Simulation summary

PBEsol on HSE06 geometries gives a Ti-for-Al substitution adjacent to a Sc-for-Al substitution in aluminum nitride (AlN) (charge -1, spin 1, about Cs symmetry, nucleus: Al with 4 N at 1.81 to 1.91 Å, 3.18 Å from the atom with the most spin, mean of 2 alike) a quadrupole coupling eQVzz/h of ²⁷Al of -3.70 MHz and a net spin on the atom (in its Voronoi cell) of 0.012 electrons. PBEsol on HSE06 geometries gives Cu in an interstitial position adjacent to a C-for-O substitution in corundum (aluminum oxide) (charge +1, spin 1, about C1 symmetry, nucleus: Al with 5 O at 1.84 to 2.04 Å and 1 C at 2.02 Å, 2.02 Å from the atom with the most spin) a quadrupole coupling eQVzz/h of ²⁷Al of -8.72 MHz and a net spin on the atom (in its Voronoi cell) of 0.031 electrons.